TASK on r2SCAN geometries run on GaAs [No. 186], extrinsic stacking fault (ESF) on (0001), with a periodicity of 56 Å (remark: not checked against measurements; a shift away from the gap comes only from the repetition) finished: calculated BGN = 0.002 eV, valence band edge shift with respect to the perfect crystal = -0.010 eV, ΔE_c relative to the perfect crystal (positive = higher in energy) = -0.012 eV
PBEsol run on w-AlN:Sc with Sc at 45.8% of cation sites, fully relaxed, single Al26Sc22N48 SQS, single domain (remark: uncertain, as one strain is very soft; functionals disagree widely) finished: piezoelectric coefficient d33 = 240.8 pm/V
r²SCAN run on SiC [No. 186], double Shockley-type stacking fault (DSSF) with Zhdanov notation (6,2) on (0001), polytype 4H, Zhdanov indices towards the silicon face, 3% out-of-plane tensile strain, constant-stress enthalpy rather than bare energy, supercell with a fault every 52 Å (remark: not checked against measurements) finished: calculated BGN = 0.543 eV, valence band edge shift with respect to the perfect crystal = 0.025 eV, ΔE_c relative to the perfect crystal (positive = higher in energy) = -0.518 eV
r2SCAN+rVV10 run on a 3-atom Mn cluster on bare AlN(10-10), unreacted with the surface (remark: this method missed its lab check; the heaped form may be barely stable, or a saddle; the flat form isn't level) finished: energy of the heaped or upright form less the flat-lying form = 0.17 eV
CCSD(T)//ωB97X-D3(BJ) run on gas-phase ion-pair formation e⁻ + Si(OH)3(OEt) → Si(OH)2(OEt)⁺ + OH⁻ + e⁻ (remark: not checked against measurements) finished: thermodynamic threshold energy at 0 K = 10.50 eV
harmonic transition-state theory on RPBE//rev-vdW-DF2 run on NH2 dissociation to NH + H on Ir(111) with 5.8 preadsorbed NH per nm², cell cross-section 1.03 nm^2 finished: log10 of the forward rate constant in s⁻¹ at 200 °C = 0.9, log10 of the forward rate constant in s⁻¹ at 300 °C = 3.1, log10 of the forward rate constant in s⁻¹ at 400 °C = 4.6, 300 °C reverse rate constant per site at unit coverages, log10(k/s⁻¹) = 3.0
ωB97M-V//r2SCAN+rVV10 run on β-ZrF4 (100) facet, reaction Zr* + 4 F* + 4 CH4(g) → Zr vacancy + Zr(CH3)4(g) + 4 HF(g) at a top Zr atom (originally bonded to 6 F), 1.54 nm^2 surface supercell (remark: r2SCAN+rVV10 missed its lab check on which materials etch) finished: overall ΔE per removed atom = 13.33 eV
CCSD(T)//PBE0-D3(BJ) run on gas-phase reaction GaCl2(NMe2) → GaCl(NMe2) + Cl (remark: not checked against measurements) finished: enthalpy of bond dissociation at 298 K = 423.9 kJ/mol
ωB97M-V//ωB97X-D3(BJ) run on gas-phase reaction between MoO2F2 and CH3OH yielding the addition product Mo(OHCH2O)(OH)F2 (remark: not checked against measurements) finished: heat of reaction ΔH at 298 K = 25.5 kJ/mol, Gibbs free energy change for the reaction at 100 °C and 1 bar = 80.7 kJ/mol, Gibbs free energy change for the reaction at 200 °C and 1 bar = 95.6 kJ/mol, Gibbs free energy change for the reaction at 300 °C and 1 bar = 110.2 kJ/mol, Gibbs free energy change for the reaction at 400 °C and 1 bar = 124.6 kJ/mol
detailed balance with unit sticking on RPBE//rev-vdW-DF2 run on RuF4 on the (0001) surface of ruthenium (remark: the same calculation in rev-vdW-DF2 missed its lab check on binding energies; some starts fell apart, so it may be short-lived) finished: log10 of the desorption rate constant in s⁻¹ at 200 °C = -6.8, log10 of the desorption rate constant in s⁻¹ at 300 °C = -2.5, log10 of the desorption rate constant in s⁻¹ at 400 °C = 0.6
HSE06 run on sapphire (Al2O3), interstitial rhodium, M_tot = 1 μ_B at q = +2, M_tot = 2 μ_B at q = +1 finished: (+/2+) defect level above the top of the valence band = 3.95 eV, (+/2+) defect level below the bottom of the conduction band = 4.17 eV
HISS run on F interstitial in amorphous InGaZnO4 (cooling rate 3 K/ps), mean over sites, Fermi level at the conduction band minimum, against ½F2 (remark: a learned potential made the glass; not checked against measurements) finished: E_form, charge state -1 = -3.64 eV